First-principles data

SiGe in No. 8
functional: PET-MAD-S 1.6 (machine-learned potential)
cell volume per atom: 21.4 Å³ per atom

SnSi5C6 in R3, -2.25% uniaxial strain along [1-100]
functional: GFN1-xTB (tight binding)
cell volume per atom: 11.4 Å³ per atom

LaLuAl₂O₆ in No. 155, -1.2% (0001) biaxial strain
functional: MACE-MPA-0 (machine-learned potential)
E(ε) − E(0): 4.489 meV atom⁻¹
average in-plane normal stress (+ tensile, − compressive): -5.733 GPa

InGa₃N₄ in No. 156, uniaxial [0001] strain of -1%
functional: DFT-PBEsol
average lateral strain: 0.234 %

Al₃As₂Sb in No. 156
functional: DFT-PBEsol
calculated smallest direct gap: 0.677 eV

TaSiC₂ in No. 6, +1% (001) biaxial strain
functional: DFT (LDA)
lattice parameter along the a axis: 5.711 angstrom
cell length b: 3.214 angstrom
lattice constant c: 13.04 angstrom
volumetric mass density: 8.084 g/cm^3
average nearest-neighbor distance ⟨d_NN⟩: 1.925 angstrom
shortest Si nearest-neighbour distance: 1.854 angstrom

GeSi₅N₈ in No. 166, under 6 GPa
functional: DFT-PBEsol
remark: doubtful
directional harmonic mean hole mass ⟨1/m_h*⟩⁻¹: 1.052 m₀

MgSn₃O₄ in No. 99
functional: PBE0
calculated smallest direct gap: 2.996 eV